Calculations on GaAlSb2 in No. 115 with PBEsol yield a transverse elastic wave velocity in the polycrystal of 2.480 km/s and a θD^el of 267.3 K. When Nb0.5Zr0.5 (alloy, bcc, Im-3m) is measured, the Debye temperature is 238 K (calorimetric). Calculations on ZrNb in No. 65 with PBEsol yield a transverse elastic wave velocity in the polycrystal of 1.718 km/s and a θD^el of 215.9 K.